Calculated properties

crystal & space group & system & functional & remark & bulk modulus K [GPa] & experimental value \\
\hline
SrEu3O4 & Pm-3m, #221 & using the BaEu3O4 cell parameters & MACE-MPA-0 (machine-learned potential) & - & 58 & - \\
MgZr2O5 & Cmcm, #63 & - & MACE-MPA-0 (machine-learned potential) & - & 127 & - \\
InAlCO & P63mc, #186 & - & MACE-MPA-0 (machine-learned potential) & - & 162 & - \\
InGaAlSb3 & P3m1, #156 & - & PBE & - & 43 & - \\
GaAlN2 & P3m1 & - & PBE & - & 184 & - \\
ordered Hg0.5Zn0.5Se & P63mc, #186 & - & PET-OMat-S (machine-learned potential) & - & 47 & - \\
Ca6GaN5 & P63/mcm, #193 & - & MACE-MPA-0 (machine-learned potential) & - & 76 & - \\
ordered InP0.5As0.5 & P-4m2, #115 & - & GFN1-xTB (tight binding) & - & 60 & - \\
Cs2PdI6 & Fm-3m, #225 & - & PBEsol & doubtful: the result may have an error that comes from the set-up or the analysis & 10 & - \\
TaCrN2 & Imm2, #44 & - & MACE-MPA-0 (machine-learned potential) & - & 267 & - \\
SmTiO2S & P4/mmm & - & MACE-MPA-0 (machine-learned potential) & - & 148 & - \\
ordered AlAs0.75P0.25 & P-43m, #215 & - & PBE+D3(BJ) & - & 76 & - \\
Hf3MoC4 & Pm-3m, #221 & - & MACE-MPA-0 (machine-learned potential) & - & 312 & - \\
fluorite-type PtGa2 & - & - & LDA & - & 138 & - \\
Fe3Sn & Fm-3m, #225 & - & MACE-MPA-0 (machine-learned potential) & - & 161 & - \\
alpha-cristobalite-like carbon dioxide & - & - & PBEsol & - & 132 & CO2 (I, Pa-3): bulk modulus 6.1 GPa \\
In3BP4 & R3m, #160 & - & PET-OMAD-S (machine-learned potential) & - & 73 & - \\
ordered Si0.625Ge0.375 & P-43m, #215 & - & PBE & - & 78 & - \\
B2 nickel monoaluminide & Pm-3m, #221 & - & PBEsol & - & 173 & bulk modulus 166 GPa \\
YInN2 & R-3m, #166 & - & PBE & - & 156 & - \\
Cu4Co3Ni & P4/mmm, #123 & - & MACE-MPA-0 (machine-learned potential) & - & 159 & - \\
Zr7V & P-6m2, #187 & - & PET-OMat-S (machine-learned potential) & - & 93 & - \\
LaSc2S4I & P4/mmm, #123 & - & LDA & - & 59 & - \\
NaCl-type yttrium monoselenide & - & - & r2SCAN & - & 84 & bulk modulus 82 GPa \\